compound & space group & system & functional & remark & result \\
\hline
Nb$_{5}$Te$_{4}$ & I4/m & - & LDA & doubtful: it includes the strain energy of another functional's geometry & formation enthalpy -0.41 eV atom⁻¹ \\
ordered W$_{0.5}$Mo$_{0.5}$Se$_{2}$ & P$\bar{6}$m2 & +2.4% shear, axes [1$\bar{1}$00] and [11$\bar{2}$0] & PBE+D3(BJ) & - & E$_{strain}$ 2.739 meV per atom; shear stress component 1.847 GPa \\